Computed values

pyroxene-type BiGaO₃; r²SCAN+rVV10; computed band gap 2.33 eV
L10 NiPt (space group P4/mmm), (101) surface; RPBE; adsorption energy of whole H2O in RPBE -0.11 eV
rhombohedral ordered GeTe₀.₇₅Se₀.₂₅ (space group R3m), neutral germanium vacancy defect (Vac_Ge); r²SCAN+rVV10; change of the net moment by a vacancy 0.00 μB
chalcopyrite GaAs₀.₅P₀.₅; HSE06+D3; net magnetic moment 0.00 μB/atom
γ-Y2Si2O7 (space group P21/c), interstitial Co; the study of a defect (r²SCAN, against HSE06's band edges); defect's formation energy in mid-gap, under the growth that favours it 2.70 eV; interstitial's formation energy in mid-gap, from its element 2.70 eV
rhombohedral Bi3 In1 O6 (space group R3̄), nickel interstitial (Niᵢ); the study of a defect (r²SCAN, against HSE06's band edges); defect's formation energy in mid-gap, under the growth that favours it 1.18 eV; interstitial's formation energy in mid-gap, from its element 0.98 eV
orthorhombic Lu2 O5 Zr1 (space group Cmcm); DD-r²SCANH with spin-orbit coupling; excess of the least direct gap over the band gap by DD-r2SCANH 0.16 eV
brannerite-type magnesium metavanadate (space group C2/m); HSE06; computed least direct gap 4.17 eV
SrAgSn3 (space group I4mm); r²SCAN+rVV10; density 6.63 g/cm³; energy above competing phases 30 meV/atom; cohesive energy 3.46 eV/atom; states at Fermi level 0.26 per eV per atom
AgSbS (space group Pnma); r²SCAN, with the LDA for the positron; positron lifetime in the perfect crystal 249 ps
tetragonal Ni5 Pd3 (space group P4/mmm); r2SCAN; volume 12.3 Å³/atom
hexagonal Ac1 Ca1 In1 (space group P6₃/mmc), (0001) slab; r2SCAN; work function 2.68 eV